Formula; Theory; Remark; Result
SrPd5(10-10) on top of IrO2(101); r²SCAN+rVV10; -; "work of interfacial separation 2.48 J/m^2; shortest interatomic distance across the interface 2.30 Å; work function difference (SrPd5 minus IrO2) -2.46 eV"
AlP(110)/AlAs(110) junction; HSE; this method missed its lab check; conduction-band edge of AlP above that of AlAs -0.43 eV
amorphous-SiO2/mostly crystalline HfO2 interface with an oxide layer of Gd and Ca in a 75:25 ratio; r²SCAN with HSE06's opening; "a learned potential made the glass; 4f levels left out"; calculated slab Eg 4.931 eV
monoclinic Al2O3(100) on top of IrO2(101); r²SCAN+rVV10; this method missed its lab check; out-of-plane static dielectric constant of the film 8.13